Computed values

| compound | space group | case | method | result |
|---|---|---|---|---|
| Zn3BeSe4 | I-42m | - | DFT (r2SCAN) | ΔE_f -0.86 eV/atom |
| monoclinic Mn3SbTe2 | Cm, No. 8 | wavelength: 633, thickness: 10 | DFT (r2SCAN) | CIELAB b* -4; CIE 1976 a,b chroma 4; flat-surface solar absorptance 70 %; light transmittance τ_v of a layer of thickness 10 nm under daylight illumination 56 %; hyperbolic window width ΔE 0.51 eV; polarised reflectance contrast ΔR at 633 nm 9 points |